Simulation summary

amorphous Al2O3 with 7.2 OH per nm², reaction O-H* + Hf(NMe2)4 → O-Hf(NMe2)3* + HNMe2 (Hf(NMe2)4 = tetrakis(dimethylamido)hafnium) at a full inhibitor layer of acetic acid (bound by AcOH + OH* → C2H3O2* + H2O; 5.4 per nm²), 1.11 nm² cell, gas at 10 Pa by transition-state theory on HSE06-D3(BJ)//r²SCAN+rVV10 (remark: not checked against measurements; a surface atom is drawn up, over an unknown barrier; one patch of a glass that a learned potential made; the reference layer relaxed to a lower form; the slab has a lower form; with estimated vibrations) -> log10 of the reverse rate constant in s⁻¹ (250 °C) 7.7
pristine Ru(0001), reaction EtI → C2H4* + I* + H* (in which further bonds part too; EtI = iodoethane), 10 Pa gas pressure, 1.01 nm² cell by transition-state theory on r²SCAN+rVV10 (remark: this method missed its lab check on sticking probabilities; a lower path may exist; a structure isn't fully relaxed; its electronic state is in doubt; other bonds change too) -> log10 of the reverse rate constant in s⁻¹ (250 °C) -9.5